Computed values

DFT (r2SCAN) predicts that the (001) surface of Ti2VCN2 in I4/mmm (12.7 Å film) has a mean nearest-neighbour distance of 2.057 Å, a z<sub>max</sub> − z<sub>min</sub> of the slab's atomic positions of 10.72 Å and a shortest interatomic distance of 1.987 Å.

DFT (r2SCAN) predicts that Au1 Rh4 Ti3 (10-10) in R-3m, #166 (3.8 Å thick) has a mean nearest-neighbour distance of 2.426 Å, a z<sub>max</sub> − z<sub>min</sub> of the slab's atomic positions of 2.897 Å and a shortest interatomic distance of 2.119 Å.